Calculated properties

We ran DFT-HSE06 on Ba2CdO3 (Immm, no. 71) (keeping the Sr2CdO3 lattice) and found that its ⟨d_NN⟩ is 2.408 Å and its average Ba-site bond length (6 nearest neighbors) is 2.576 Å. When CoNiCuAl3 (P3m1) (+1.6% biaxial strain in the (11-20) plane, other dimensions held) is calculated with DFT-r2SCAN, the ⟨d_NN⟩ is 2.481 Å, the shortest bond length from Co to its first coordination sphere is 2.496 Å and the maximum first-shell Co–neighbour separation r_max is 2.906 Å.